DFT results

* amorphous indium gallium oxide with an atomic In:Ga ratio of 1:1, O atom (neighbours Ga at 1.86 Å (which has 5 O), Ga at 1.86 Å (4 O), In at 2.26 Å (6 O), In at 2.53 Å (7 O)), quenched structure 4, no defects, broadening of 1 eV, energy axis shifted so the ZnO peak matches experiment: LAK with a full core hole on r²SCAN geometries (remark: not checked against measurements; a learned potential made the glass) peak cross-section of the O K-edge absorption (1st of 3 peaks) 1.05 Mb, peak cross-section of the O K-edge absorption (2nd of 3 peaks) 0.98 Mb, peak cross-section of the O K-edge absorption (3rd of 3 peaks) 0.56 Mb